We ran r2SCAN+rVV10 on the (100) surface of BSBr in No. 19 and found that its surface energy γ is 0.13 J m⁻². We ran r2SCAN+rVV10 on Hg$_2$MoO$_4$ in No. 13 and found that its formation energy from the elements is -1.39 eV per atom. When Mn$_2$Fe$_2$AsSe$_2$ in No. 11 is calculated with DFT (r2SCAN), the volume per atom is 17.5 Å^3/atom. We ran Boltzmann equation in PET-MAD, on a structure that the potential relaxed and DFT didn't on BaSn2Ta4O13 in Cm (temperature: 300) and found that its MLIP-BTE fraction of phonon thermal conductivity arising from intermode tunneling at 300 K is 38.35 %, its four-phonon scattering fraction for heat-carrying phonons at 300 K (BTE, MLIP) is 14.4 %, its κ-weighted median phonon MFP (MLIP, BTE, 300 K) is 2.4 nm, its lattice thermal conductivity κ$_a$ at 300 K (Boltzmann transport, ML potential) is 1.39 W/(m K), its lattice thermal conductivity along the b axis at 300 K from the Boltzmann transport equation with a machine-learning potential is 1.24 W/(m K) and its lattice thermal conductivity along the c axis at 300 K (BTE, MLIP) is 1.50 W/(m K). We ran DFT (r2SCAN) on ZrNi$_4$Zn in No. 216 and found that its shear elastic modulus is 78 GPa and its elastic modulus is 205 GPa. When ZnGa$_4$Se$_5$ in No. 164 is calculated with HSE06+D3, the computed VBM–CBM gap is 1.57 eV. When KMgSb in No. 129 is calculated with r2SCAN+rVV10, the shear elastic modulus is 16 GPa and the elastic modulus is 41 GPa. When Ca$_2$LuCu$_2$Si$_2$S in No. 166 is calculated with DFT (r2SCAN), the net spin moment is 0.00 Bohr magnetons per atom.